Computed values

compound & symmetry & system & theory & remark & mean density of states in a window of roughly ±0.4 eV centred on E$_F$ [states/eV per atom] \\
\hline
CN$_3$Ta$_2$W$_2$ & No. 35 & Nb substituting for W, 1 out of 8 & PBEsol & doubtful & 0.190 \\
Ni7Sn4 & P-6m2 & neutral Sn vacancy (8-fold site), 33-atom cell & PBE & - & 0.661 \\